Simulation summary

r²SCAN predicts that TaNO in C2/m, monoclinic (+0.8% biaxial strain in the (100) plane) (remark: doubtful) has a hole mass (harmonic mean over directions) of 1.186 m_e.

r²SCAN gives Zn6Hg2S6TeSe in Imm2 (+1.6% biaxial strain in the (001) plane) a hole mass (harmonic mean over directions) of 0.300 m_e, an energy relative to the unstrained cell of 2.427 meV/atom and a mean in-plane stress, positive in tension of 1.117 GPa.

LDA gives γ-N (remark: doubtful) a hole mass (harmonic mean over directions) of 5.100 m_e.

mBJ gives CaO2 in Pna21 (remark: doubtful) a hole mass (harmonic mean over directions) of 4.427 m_e.

r²SCAN predicts that K2UO4 in I4/mmm, tetragonal (remark: doubtful) has a hole mass (harmonic mean over directions) of 4.238 m_e.

r²SCAN predicts that HgCoC4N4Se4 in I-4, tetragonal (+1.6% biaxial strain in the (001) plane, other dimensions held) (remark: doubtful: it relaxed to a cell whose proportions differ from the given one's by over 8%) has a hole mass (harmonic mean over directions) of 2.679 m_e, a largest spin moment on one atom of 2.486 μB, an energy relative to the unstrained cell of 1.040 meV/atom and a mean in-plane stress, positive in tension of 0.445 GPa.

HSEsol predicts that MnPbF6 in P-1, triclinic (on the lattice of MnSnF6) has a hole mass (harmonic mean over directions) of 1.295 m_e and a largest spin moment on one atom of 2.637 μB.

r2SCAN+D3(BJ)-ATM gives RbCuAg2Se2 in C2/m a hole mass (harmonic mean over directions) of 0.569 m_e.